DFT results

r²SCAN molecular dynamics gives the recoil ejection of SiHCl from the surface of Si(100)(2×1) with H–Si–Si–H dimers after taking up 2.5 × 10¹⁴ HCl/cm² (1.18 nm² cell, 0 K, one simulation of a 7.115 eV kick along the outward normal to the whole SiHCl unit, which is anchored by 2 Si-Si bonds and whose Si sits 3.12 Å below the top atom) a SiHCl kinetic energy perpendicular to the surface at 191.17 fs of 0.36 eV.